Computed values

- tetragonal cadmium diphosphide, He(i): DFT-r2SCAN binding energy of an extra helium atom to the host lattice -0.43 eV, lattice volume expansion due to a single helium interstitial 3.2 Å3, change in total magnetization of the cell upon insertion of one He atom 0.00 μB
- YZr5N4 (C2/m): r2SCANh net magnetization 0.00 Bohr magnetons per atom
- SmFe6Ga6 (Immm, orthorhombic): DFT-r2SCAN (remark: 4f moments left out) net magnetization 1.02 Bohr magnetons per atom
- Ga2BiSb (I-42d, tetragonal): r2SCAN+rVV10 Wulff shape elongation 1, ECS flatness 1.04, fraction of the Wulff shape covered by the predominant {hkl} family 50 %, weighted surface energy γ̄ (Wulff shape) 0.61 J/m^2, formation energy of a 5 nm nanoparticle 0.050 eV atom⁻¹, sphericity of the Wulff shape 0.93
- Fe2Al3Si3 (P21/c): DFT-r2SCAN ρ 4.43 g/cm3, E_hull (compound itself excluded from the hull) 15 meV/atom, cohesive energy of the solid 4.48 eV atom⁻¹, DOS at E_F 0.24 per eV per atom
- AgAl2AsSe2 (I-4m2, tetragonal): DFT-HSE06 calculated minimum direct band gap 1.89 eV, calculated E_g^SOC 1.81 eV
- BaBe2Si2O7 (Pmn21), (010) surface: HSE06, as a correction to r2SCAN (remark: about 0.6 eV less on a face of like energy) EA (HSE06) 0.12 eV, IP (HSE06) 7.75 eV
- Ta3Nb2Ge4 (P21/c), (30-2) surface: DFT-r2SCAN surface energy 1.68 J/m^2
- Mn10Sn3Ge3 (P-62m): DFT-r2SCAN largest atomic magnetic moment 3.69 μB, spontaneous magnetization 1.53 T, Fermi-level spin polarization magnitude 32 %, magnetic energy difference ΔE = E_other − E_FM (lowest-energy other order) 15 meV per magnetic atom
- Cd5SeS4 (I-4m2), (001) surface: r2SCAN+rVV10 surface energy 0.66 J/m^2
- La2CoSn4 (Amm2, orthorhombic): DFT-r2SCAN ρ 7.25 g/cm3, E_hull (compound itself excluded from the hull) 6 meV/atom, cohesive energy of the solid 4.28 eV atom⁻¹, DOS at E_F 0.40 per eV per atom
- Pb2GeTeSe2 (P3m1, trigonal): r2SCAN+rVV10 volume 28.4 Å³ per atom
- Cu2GeSe2S (Cmc21): r2SCAN+rVV10 bulk modulus 75 GPa
- ScCuGe (P63mc, hexagonal): DFT-r2SCAN net magnetization 0.00 Bohr magnetons per atom
- LiV2O4 spinel: DFT-r2SCAN bulk modulus 151 GPa
- VNi2Ir (P4/mmm, tetragonal), (111) surface plane: DFT-r2SCAN surface energy 2.40 J/m^2